Calculations on Hf(MeCp)2Me(OMe) adsorbed on amorphous SiO2 with 4.1 OH per nm² (coverage 0.69 per nm², intact) with HSE06-D3//r2SCAN+rVV10 (remark: the same calculation in r2SCAN+rVV10 missed its lab check; one small patch, and a learned potential made the glass; the surface is metastable, as it has a lower form) yield an adsorption energy, defined as E(adsorbate/surface) − E(surface) − E(free adsorbate) of -1.61 eV.

Calculations on SiH2I2 adsorbed on Si(100)-(2×1), with one H on each dimer atom (coverage 0.85 per nm², intact) with rev-vdW-DF2//r2SCAN+rVV10 (remark: not checked against measurements) yield an adsorption energy, defined as E(adsorbate/surface) − E(surface) − E(free adsorbate) of -0.38 eV.